DFT results

gas-phase F⁺ formation via e⁻ + WF → W + F⁺ + 2e⁻ | B2GP-PLYP-D3(BJ)//ωB97X-D3(BJ) (remark: not checked against measurements; a ground state's spin is unsure) | thermodynamic energy threshold E_thr at 0 K 22.84 eV
tetragonal O₃PbTi, point defect Naᵢ | DFT (r2SCAN) | nearest-neighbour Na–O distance, charge state +1 2.19 angstrom
R3m InGaZnO₄ with 25% of the Zn atoms replaced by Lu (3.1×10²¹ cm⁻³), ordered uncharged dopants in a crystal with separate gallium and zinc layers, r2SCAN-optimized lattice of the undoped material, spin-orbit effects ignored | HSE06 on r2SCAN geometries (remark: this method missed its lab check) | electron effective mass from the plasma frequency 0.611 m0 | unscreened plasma frequency 2.63 eV
cadmoselite (CdSe), point defect Al_Cd | r2SCAN+rVV10 | nearest-neighbour Al–Se distance, charge state +1 2.42 angstrom | displacement of Al from the lattice site in charge state +1 0.01 angstrom
gas-phase dissociation WOCl4(OMe2) → WOCl4 + Me2O | PBE0-D3(BJ)//ωB97X-D3(BJ) (remark: not checked against measurements) | energy required to break the bond at T = 0 K 0.65 eV
amorphous SiO₂ surface with 4.1 OH groups per nm², band of the Si-O stretch of OH bonded to Hf and Si (mixed with the bend of OH bonded to Si; one mode per cell) at the reacting site after the step O-H* + HfCl4 → O-HfCl3* + HCl, cell area 1.5 nm² | DFT (PBEsol) (remark: one small patch, and a learned potential made the glass; the product may have lower forms) | d_avg of the bonds involved in the stretching mode 1.688 angstrom
pair of neutral Sc and Cu atoms in vacuum, lowest-energy state found, ratio of the interatomic potential to the unscreened nuclear repulsion | scalar-relativistic r2SCAN (remark: not checked against measurements) | Coulomb screening factor for atoms 0.5 Å apart 0.0627 | Coulomb screening factor for atoms 0.6 Å apart 0.0388 | Coulomb screening factor for atoms 0.7 Å apart 0.0250 | Coulomb screening factor for atoms 0.8 Å apart 0.0169 | Coulomb screening factor for atoms 0.9 Å apart 0.0117 | Coulomb screening factor for atoms 1 Å apart 0.00812
single interstitial Al atom in a-W₃₉Si₂₃N₃₈, relaxation started from the biggest holes in the network, averaged over sites | PBEsol on r2SCAN geometries (remark: not checked against measurements; a learned potential made the glass; the glass settled further at some sites) | solution energy referenced to bulk Al -0.97 eV
fluorinated monoclinic HfO2(-111), with 18.3 F per nm², reaction HfBr3* + F* + HBr(g) → HfBr4* + HF(g) at a top Hf atom (originally bonded to already come out onto the surface, 6.3 Å from its site, and has 6 F), in a rebuilt form of the surface, 1.31 nm² cell | HSE06-D3(BJ)//r2SCAN+rVV10 (remark: not checked against measurements; a state may be metastable; the surface has many rebuilt forms, and lower ones may exist; the surface is metastable, as it has a lower form) | reaction energy of the ligand's uptake 0.33 eV
BaBi₂Pd₂ in P2₁/m, No. 11, r2SCAN-optimized geometry with lattice parameters b < a < c | LAK (remark: without dispersion, so weakly bound layers or chains may lie too far apart) | resistivity × mean free path (constant MFP, based on direction-averaged conductivity) 18.9 ×10⁻¹⁶ Ω m²
[Fe(CN)₂(H₂O)₄]⁺ dissolved in water, octahedral, sextet, ligand bound by 2 C; ligand, in any protonation state: cyanide | B3LYP-D4/C-PCM with 12 explicit outer waters | dav(Fe–C_ligand) 2.148 angstrom | mean iron–oxygen distance for inner-sphere water ligands 2.061 angstrom | number of solute–H···OH₂ hydrogen bonds to the outer waters 8 | number of HOH···solute hydrogen bonds from the outer waters 4
Zn(iPr-amd)(C2H5) adsorbed on Cu(111), iPr-amd: N,N'-diisopropylacetamidinate | detailed balance with unit sticking on r2SCAN+rVV10//rev-vdW-DF2 (remark: the same calculation in rev-vdW-DF2 missed its lab check on binding energies; some starts fell apart, so it may be short-lived) | log10 of the rate constant for desorption in s⁻¹ at 200 °C -1.1 | log10 of the rate constant for desorption in s⁻¹ at 300 °C 2.6 | log10 of the rate constant for desorption in s⁻¹ at 400 °C 5.1
tetragonal perovskite BaO₃Ti, point defect H_O, substitutional site 1b, coordination number 2 with Ti ligands, mean bond length at the site 2.05 Å | DD-RSH-CAM (remark: the perfect host is probably unstable at 0 K) | nearest-neighbour H–Ti distance, charge state +1 2.05 angstrom | displacement of H from the lattice site in charge state +1 0.05 angstrom | nearest-neighbour H–Ti distance, charge state 0 2.05 angstrom | displacement of H from the lattice site in charge state 0 0.06 angstrom
breakdown of Mo(C₆H₆)(CO)₃* into Mo(CO)₃* and C₆H₆* on an Mo(110) surface carrying a preadsorbed O layer of 11.4 atoms per nm², surface cell area 1.75 nm² | rev-vdW-DF2 (remark: this method missed its lab check on clean surfaces' barriers; the layer has a lower arrangement that the search missed; the surface itself rearranges; the layer rearranges into a higher form than its reference, and a lower one may exist; only an estimate, as no saddle converged; the clean surface's cell may differ in width; the clean surface's value is doubtful) | ΔEa,app (covered − clean), with gas-phase reference states 4.79 eV
diamond cubic Si in Fd-3m, As on Si's site next to interstitial F, charge 0, C3v symmetry | HSE06 at r2SCAN's lattice | F–Si bond length at the defect (64-site supercell) 1.764 angstrom
zircon-type O₄SiZr, point defect Sb_Zr | DFT (r2SCAN) | nearest-neighbour Sb–O distance, charge state +1 2.05 angstrom | displacement of Sb from the lattice site in charge state +1 0.00 angstrom